Calculated properties

V(110) on HfO2(001) (baddeleyite structure)
functional: r2SCAN+rVV10
remark: this method failed a lab check: a work of adhesion's change between two substrates
work of separation: 2.75 J m-2
interfacial work of adhesion (bounded above by 2γ of the metal): 2.75 J m-2
contact angle θ: 93.3 deg

trigonal Ta2C(01-11) on hexagonal TaS2(0001)
functional: r2SCAN+rVV10
work of separation: 2.14 J m-2
d_min (film–substrate): 2.44 Å
work function difference (film minus the substrate): -1.58 eV

monoclinic ZrO2(110) on tetragonal NaMgAs(101)
functional: r2SCAN+rVV10
work of separation: 1.08 J m-2
d_min (film–substrate): 1.93 Å
dipole potential step across the interface: 0.272 eV

W(100) [Im-3m] on monoclinic SrGeO3(10-1)
functional: r2SCAN+rVV10
remark: this method failed a lab check: work of separation
work of separation: 2.29 J m-2